Crystal, Case, Theory, Remark, Result
ML MoSi2N4 supported on CuZn (110), -, r2SCAN+rVV10, -, unrelaxed work of separation 0.348 J/m²; spacing 3.433 Å; work function of the contact 4.860 eV; change of vacuum level on adding the sheet -0.503 eV
SrBi2Ta2O9 (100) [Cmc2_1] grown on BaWO4 (001) [I4_1/a], -, r2SCAN+rVV10, -, work of separation 1.14 J/m²; shortest distance across 2.48 Å; interface dipole 1.38 eV
Pnma SrCaSn(101) on Cmce Ta3I7(110), -, r2SCAN+rVV10, -, work of separation 0.75 J/m²; shortest distance across 2.77 Å; interface dipole -1.51 eV
"junction between InAsSb (Sb content 18.75%) and AlAsSb (Sb content 93.75%), (001) orientation, at the in-plane lattice constant of InAs", -, HSE06 + spin-orbit coupling, -, electron barrier from the first layer into the second 1.309 eV; hole barrier from the first layer into the second 0.044 eV; calculated first layer's gap 0.112 eV; calculated second layer's gap 1.465 eV
TaNi2 (001) [I4/mmm] grown on CuS2 (100) [Pa-3], -, r2SCAN+rVV10, -, work of separation 3.48 J/m²; shortest distance across 2.15 Å; contact potential -0.11 eV
O (interstitial) at the boundary between the GaP layer and the underlying Si(001), 2D concentration of 1.69×10¹⁴ atoms per cm², r2SCAN, -, "energy relative to the main interface site (as an interstitial, in the interior of Si) 0.20 eV; energy relative to the main interface site (as an interstitial, in the interface) 0.00 eV; energy relative to the main interface site (as an interstitial, in the interior of GaP) 1.60 eV"
AlAs (110) [F-43m] with a ThIr5 (10-10) [P6/mmm] overlayer, -, r2SCAN+rVV10 with HSE06 band edges, this method failed a lab check: a barrier's change between two metals on one substrate, electron barrier 0.79 eV; hole barrier 1.19 eV
Pt (111) in contact with TeO2 (100) (paratellurite structure), -, r2SCAN+rVV10 with HSE06 band edges, -, electron barrier 2.44 eV
C49-TiSi2 contact on InAlP2 (001), -, r2SCAN, -, interface energy 0.31 J/m²
Ta2AlC (0001) [P6_3/mmc] grown on AgSbF6 (110) [Ia-3], -, r2SCAN+rVV10, -, shortest distance across 1.91 Å; interface dipole -0.98 eV
NiGe (101) [Pnma] grown on Ir2P (111) [Fm-3m], -, r2SCAN+rVV10, -, work of separation 3.14 J/m²; shortest distance across 2.46 Å; contact potential -0.09 eV
TiSe contact on AlSb (001), -, r2SCAN with HSE06 band edges, this method failed its lab check, electron barrier 1.25 eV; hole barrier 0.32 eV